First-principles data

| crystal | space group | case | functional | surface formation energy [J m⁻²] |
|---|---|---|---|---|
| NiP | P63/mmc | (10-10) surface, no spin | r²SCAN | 1.02 |